Simulation summary

- ceria (CeO2) [Fm-3m, No. 225], interstitial Cr: DD-RSH-CAM (remark: a lower state may be missing; less sure for a partly filled d or f shell; r2SCAN misplaces the host's 4f levels; this method missed its lab check) (+3/+4) thermodynamic transition level above the valence band edge 1.30 eV, (+3/+4) thermodynamic transition level below the conduction band edge 3.83 eV, (+2/+3) thermodynamic transition level above the valence band edge 4.17 eV, (+2/+3) thermodynamic transition level below the conduction band edge 0.96 eV
- normal Si-Si bond with added oxygen near the Si(001)/SiO2 interface in model 3, d_int = 1.6 Å (in Si, from interface #1): r²SCAN (remark: one site in one model; one charge is only metastable; the same calculation in HSE06 missed its lab check) +1/0 trap level above the silicon valence band edge -1.43 eV
- HfZrO4 [Cmmm], interstitial Cu: DD-RSH-CAM (remark: a lower state may be missing; this method missed its lab check on levels) zero-phonon line (ZPL) for hole capture at q = +1 4.01 eV, Franck–Condon shift for hole capture at charge +1 1.57 eV, mean phonon energy ħω for hole capture at q = +1 58 meV, classical barrier height E_b for nonradiative h⁺ capture at q = +1 0.94 eV, emission peak energy for radiative hole capture in charge state +1 2.44 eV, FWHM at 300 K of the luminescence from hole capture by a centre of charge +1 0.79 eV
- an isolated pair of neutral Te and Cs atoms, lowest electronic state found, classical scattering by the repulsive part of the potential, by centre-of-mass energy: scalar-relativistic ωB97M-V (remark: not checked against measurements) transport cross section at 100 eV 6.51 Å², transport cross section at 300 eV 3.99 Å², transport cross section at 1000 eV 2.19 Å², transport cross section at 3000 eV 1.15 Å²
- exchange reaction WOCl4(g) + AlH3(g) → WH(O)Cl3(g) + AlH2Cl(g): transition-state theory with Eckart tunneling on PBE0-D3(BJ)//ωB97X-D3(BJ) (ωB97X-V for some structures) (remark: not checked against measurements; in ωB97M-V at 300 °C it's limited by collisions, so only an upper bound; overstated, as the saddle lies below the reactants) log10 rate constant (cm3 molecule-1 s-1, 100 °C, high-P limit) -9.4, log10 rate constant (cm3 molecule-1 s-1, 200 °C, high-P limit) -9.3, log10 rate constant (cm3 molecule-1 s-1, 300 °C, high-P limit) -9.3, log10 rate constant (cm3 molecule-1 s-1, 400 °C, high-P limit) -9.3
- cubic Y2O3 [Ia-3], vacancy of Y, charge 0, spin 1/2, on the Y site with 6 O at a mean 2.28 Å, about C2 symmetry, nucleus: O with 4 Y at 2.29 to 2.31 Å, 2.87 Å from the atom with the most spin, mean of 2 alike: r2SCAN on HSE06 geometries (remark: in a test radical the isotropic part was over 25% off the all-electron value) ¹⁷O Fermi contact term -4.91 MHz, anisotropic ¹⁷O hyperfine coupling constant b (A∥ = a + 2b) -4.27 MHz
- polar orthorhombic (Pca21) HfO2 with La on 12.5% of the cation sites, Ti on 6.25% of the cation sites and compensating vacancies on 3.12% of the O sites, stress-free, one quasi-random Hf26La4Ti2O62 cell: LDA (remark: the polar phase is strongly distorted) mean static k value at fixed strain 27.8, long-axis (a) static dielectric constant, strain-clamped 24.6, constant-strain static dielectric constant, b-axis component 26.9, ε_cc(0) at fixed strain, c being the polar axis 32.0
- bare WC(0001), ending in W, surface W atom (bonded to 6 C; 2.8 Å below the surface's top heavy atom; one of 12 alike): r2SCAN ΔSCF on r2SCAN+rVV10 geometries (remark: its lab check passed, but had no case like this; the slab is probably too thin, so it may be 0.4 eV off) XPS chemical shift of W 4f7/2 from the substrate component 0.38 eV, W 4f7/2 initial-state shift vs. the substrate line 0.42 eV, ΔBE_final(W 4f7/2) vs. substrate peak -0.04 eV